{"formula": "Pd₂NiAu", "sg": "R3̄m, No. 166", "case": "(112̄0)-oriented surface, 8.3 Å thick film", "xc": "HSE12s", "magnetization M [μ_B/atom]": 0.5}
{"formula": "tetragonal barium tungsten oxide", "case": "Lu on the Ba site, 1 of 4 replaced", "xc": "DFT-r2SCAN", "remark": "doubtful", "net magnetic moment of the simulation cell (spin only) [Bohr magnetons]": 1}
{"formula": "Nb₁₄PtSn", "sg": "Cmmm, No. 65", "case": "neutral missing Nb atom (site 3 of 6), supercell of 32 atoms", "xc": "DFT-r2SCAN", "DOS near EF (about ±0.4 eV) [states/eV per atom]": 1.016}
{"formula": "Na2ScSbS4", "sg": "P2/m", "xc": "MACE-MPA-0+D3(BJ) (machine-learned potential)", "Hill-averaged shear modulus GH [GPa]": 30.43, "Hill-averaged Young's modulus [GPa]": 75.64, "ν (Hill average)": 0.243, "polycrystalline P-wave velocity [km s⁻¹]": 5.133, "vt (polycrystal) [km s⁻¹]": 2.991, "elastic Debye temperature θD [K]": 359.1}
{"formula": "Y₂NiAl₈", "sg": "P4/mmm, No. 123", "case": "neutral Al-on-Y antisite, 33 atoms per supercell, pure elements as reference", "xc": "optB88-vdW", "remark": "doubtful: it includes the strain energy of another functional's geometry", "formation enthalpy [eV]": 2.5}
{"formula": "hexagonal InGaO₃", "case": "Mo on the In site, 1 of 6 replaced", "experiment": "undoped InGaO3 (β-Ga2O3 type, C2/m): band gap 3.3 eV (approximate)", "xc": "DFT-HSE06", "computed largest eigenvalue gap in the neighborhood of the Fermi level [eV]": 1.871, "computed energy gap between occupied and unoccupied states [eV]": 1.012, "net magnetic moment of the simulation cell (spin only) [Bohr magnetons]": 3, "max. atomic spin moment ms [Bohr magnetons]": 2.580}
{"formula": "HZn₂BO₄", "sg": "P2₁, No. 4", "case": "Si on the B site, dopant: Si, 12.5%", "xc": "DFT-HSE06", "a-axis length [Å]": 5.798, "lattice parameter b [Å]": 4.964, "lattice constant c [Å]": 7.168, "doped-site bond distance d_avg, averaged over the 3 nearest neighbours [Å]": 1.626, "volumetric strain based on volume per atom [%]": 1.305}
{"formula": "FeCoPd₄Ni₁₀", "sg": "C2/m, No. 12", "xc": "DFT-HSE06", "computed energy gap [eV]": 0.0}
{"formula": "Ta₂W₂S₇Te", "sg": "P1, No. 1", "case": "neutral missing W atom (6-fold site), 24 atoms per supercell, pure elements as reference", "xc": "r2SCAN+D3(BJ)-ATM", "remark": "doubtful: it includes the strain energy of another functional's geometry", "formation enthalpy [eV]": 4.8}
{"formula": "Na₄CdAs₂", "sg": "R3̄m, No. 166", "case": "neutral missing Na atom (10-fold site), 28 atoms per supercell, pure elements as reference", "xc": "DFT-r2SCAN", "formation enthalpy [eV]": 2.0}
{"formula": "MgSc₂HfO₆", "sg": "R3, No. 146", "case": "neutral missing Sc atom (site 1 of 2), supercell of 40 atoms", "xc": "DFT-HSE06", "computed largest eigenvalue gap in the neighborhood of the Fermi level [eV]": 3.783, "computed energy gap between occupied and unoccupied states [eV]": 2.133, "net magnetic moment of the simulation cell (spin only) [Bohr magnetons]": 3, "max. atomic spin moment ms [Bohr magnetons]": 0.639}
{"formula": "Hf₃PdNiSi₃", "sg": "Amm2, No. 38", "case": "neutral missing Hf atom (next to 6 Hf, 4 Ni and 5 Si), 48 atoms per supercell, pure elements as reference", "xc": "MACE-MPA-0 (machine-learned potential)", "formation enthalpy [eV]": 3.4}
{"formula": "Cs₆GaBAs₄", "sg": "C2, No. 5", "xc": "DFT-r2SCAN", "remark": "doubtful", "hole conductivity effective mass (directional harmonic mean) [m₀]": 2.026}
{"formula": "Zr₃Co₂Ga₄", "sg": "C2/m, No. 12", "case": "(010)-oriented surface, 8.1 Å thick film", "xc": "r2SCAN+rVV10", "DOS near EF (about ±0.2 eV) [states/eV per atom]": 0.686}
{"formula": "Pd₅Cu₄", "sg": "I4/mmm, No. 139", "case": "(110)-oriented surface, 5.7 Å thick film", "xc": "DFT-HSE06", "computed energy gap [eV]": 0.0}
{"formula": "InGa₃Te₄", "sg": "P6₃mc, No. 186", "case": "Sn on the Ga site (site 1 of 3), 1 of 18 replaced", "xc": "HSE06+D3(BJ)", "computed largest eigenvalue gap in the neighborhood of the Fermi level [eV]": 0.424, "computed energy gap between occupied and unoccupied states [eV]": 0.000}
{"formula": "Mg₄MnNi₇", "sg": "Cmm2, No. 35", "case": "short dopant–dopant distance", "xc": "DFT-r2SCAN", "DOS near EF (about ±0.4 eV) [states/eV per atom]": 0.784, "max. atomic spin moment ms [Bohr magnetons]": 3.499, "E(pair) − E(isolated defects) [eV]": 0.218}
{"formula": "PbSnS₂", "sg": "C2/m, No. 12", "case": "neutral missing Sn atom (site 1 of 3), 48 atoms per supercell, pure elements as reference", "xc": "DFT-r2SCAN", "formation enthalpy [eV]": 0.6}
{"formula": "Ru4RhNi", "sg": "P3m1", "xc": "DFT-HSE06", "remark": "doubtful: it includes the strain energy of another functional's geometry", "formation enthalpy [eV per atom]": 0.1}
{"formula": "Hf₂Ti₂Cr₃N₇", "sg": "R3m, No. 160", "xc": "DFT-PBEsol", "formation enthalpy [eV per atom]": -1.3}
{"formula": "In₆Al₂P₅Sb₃", "sg": "Pm, No. 6", "case": "Ru on the In site (site 5 of 6), 1 of 12 replaced", "xc": "DFT-r2SCAN", "a-axis length [Å]": 7.345, "lattice parameter b [Å]": 4.218, "lattice constant c [Å]": 14.12, "doped-site bond distance d_avg, averaged over the 4 nearest neighbours [Å]": 2.335, "volumetric strain based on volume per atom [%]": -2.508}
{"formula": "AsSe2", "sg": "C2/m", "case": "sheet, 5 layers", "xc": "HSE12s", "electron affinity [eV]": 4.2}
{"formula": "SrPtAgGa2", "sg": "P4/nmm", "xc": "PET-OMat-S (machine-learned potential)", "formation enthalpy [eV per atom]": -0.6}
{"formula": "Zr₂Se", "sg": "P6₃/mmc, No. 194", "case": "(112̄0)-oriented surface, 5.2 Å thick film", "xc": "DFT-r2SCAN", "average nearest-neighbor distance ⟨dNN⟩ [Å]": 2.734, "geometric slab thickness excluding atomic radii [Å]": 4.186, "shortest interatomic distance [Å]": 2.711}
{"formula": "Ca2Pt7GaSi3", "sg": "I-4m2", "case": "neutral Si vacancy (5-fold site), 26-atom cell", "xc": "DFT-PBEsol", "DOS near EF (about ±0.4 eV) [states/eV per atom]": 0.394}
{"formula": "Ti2PtNiAl2", "sg": "P-6m2", "case": "neutral Al-on-Pt antisite, 36-atom cell", "xc": "DFT-HSE06", "DOS near EF (about ±0.4 eV) [states/eV per atom]": 0.528}
{"formula": "sodalite-type C4A3", "case": "Ga on the Al site, 1 of 12 replaced", "xc": "DFT-HSE06", "a-axis length [Å]": 8.813, "doped-site bond distance d_avg, averaged over the 4 nearest neighbours [Å]": 1.835, "volumetric strain based on volume per atom [%]": 0.514}
{"formula": "In6AlP7", "sg": "Cm", "case": "neutral P vacancy (site 4 of 4), 28-atom cell", "xc": "TASK", "net magnetic moment of the simulation cell (spin only) [Bohr magnetons]": 0.926, "max. atomic spin moment ms [Bohr magnetons]": 0.099}
{"formula": "Sr₂FeGa₃", "sg": "P6₃/mmc, No. 194", "case": "Al on the Fe site, 1 of 6 replaced", "xc": "DFT-PBEsol", "remark": "not the ground state", "a-axis length [Å]": 5.880, "lattice constant c [Å]": 8.511, "doped-site bond distance d_avg, averaged over the 6 nearest neighbours [Å]": 2.744, "volumetric strain based on volume per atom [%]": 0.814}
{"formula": "FeGeO3 clinopyroxene", "sg": "C2/c", "case": "(001) surface, 10.0 Å film", "xc": "r2SCAN+rVV10", "magnetization M [μ_B/atom]": 0.8}
{"formula": "Sr₂ZnPAs", "case": "thin film exposing the (100) face, ≈14-Å-thick layer with the outermost P substituted by N, indices in the ordered crystal's lattice basis", "xc": "HSE12+SOC", "computed energy gap [eV]": 1.3}
{"formula": "AgCu₄In", "sg": "F4̄3m, No. 216", "case": "neutral missing Cu atom, supercell of 24 atoms", "xc": "DFT-r2SCAN", "DOS near EF (about ±0.4 eV) [states/eV per atom]": 0.327}